Simulation summary

[r2SCAN+rVV10] bare bixbyite In2O3(111), etch step (*Cl)2(*O)2(*OH)InCl → the surface without it + InCl3(g) (InCl3 leaving; once the site has reacted with 3 HCl), 1.78 nm² cell: vacuum-referenced highest occupied eigenvalue of the slab prior to the step = -6.95 eV, LUMO level of the slab before the etch step (E_vac = 0) = -5.53 eV
[G₀W₀@r2SCAN + r2SCAN relaxation energies] cubic zinc sulphide, Pd in an interstitial position (Pd_i) (remark: a lower state may be missing; less sure for a partly filled d or f shell; the host's gap may be too narrow; not converged with the cell's size; not checked against measurements): (0/+) defect level above the top of the valence band = 1.09 eV